Calculated properties

Crystal	Case	Theory	Remark	Log10 of the reaction probability per collision (250 °C)
a-HfO2 (6.7 OH/nm²)	reaction O-H* + GaCl3 → O-GaCl2* + HCl, A = 1.19 nm², P = 10 Pa	transition-state theory on optB88-vdW//r²SCAN+rVV10	r2SCAN+rVV10 missed its lab check on sticking probabilities; a lower path may exist; an upper limit; one patch of a glass that a learned potential made; the products lie above the transition state; the saddle covers only an earlier part of the step; with estimated vibrations	0.0